Computed values

When the (110) surface of LaB5C (P4mm) (8.8 Å film) is calculated with PBE, the mean distance to the nearest neighbour is 1.816 Å, the distance between the film's outermost nuclei is 7.663 Å and the shortest distance between two atoms is 1.568 Å.

When a (100) slab of monoclinic Cu4Al3 (C2/m) (t_film = 8.4 Å) is calculated with PBEsol, the mean distance to the nearest neighbour is 2.495 Å, the distance between the film's outermost nuclei is 7.318 Å and the shortest distance between two atoms is 2.475 Å.

When a (100) slab of orthorhombic magnesium silicon nitride (t_film = 5.3 Å) is calculated with PBE, the mean distance to the nearest neighbour is 1.751 Å, the distance between the film's outermost nuclei is 3.548 Å and the shortest distance between two atoms is 1.657 Å.

We ran PBE+D3(BJ) on a sheet of Pt4S3Se4Te (Pm) (1 layer) and found that its mean distance to the nearest neighbour is 2.459 Å, its height between the outermost atoms is 7.661 Å, its lattice constant a is 3.699 Å and its lattice constant b is 6.406 Å.

We ran r²SCAN on a (001) slab of monoclinic ordered NiGe0.5Si0.5 (P21/m) (t_film = 17.0 Å) and found that its mean distance to the nearest neighbour is 2.289 Å, its distance between the film's outermost nuclei is 16.09 Å and its shortest distance between two atoms is 2.242 Å.

We ran PBEsol on a (100) slab of orthorhombic ordered Zr0.5Ti0.5O2 (Pmma) (t_film = 7.8 Å) and found that its mean distance to the nearest neighbour is 1.922 Å, its distance between the film's outermost nuclei is 6.478 Å and its shortest distance between two atoms is 1.788 Å.

We ran r²SCAN+rVV10 on a nanosheet of orthorhombic lead bromide (Cmce) (2-layer) and found that its mean distance to the nearest neighbour is 3.039 Å, its height between the outermost atoms is 9.885 Å and its mean spacing of the layers is 6.514 Å.

We ran PBE on the (11-20) surface of SiC (R-3m) (10.8 Å film) and found that its mean distance to the nearest neighbour is 1.709 Å, its distance between the film's outermost nuclei is 9.487 Å and its shortest distance between two atoms is 1.358 Å.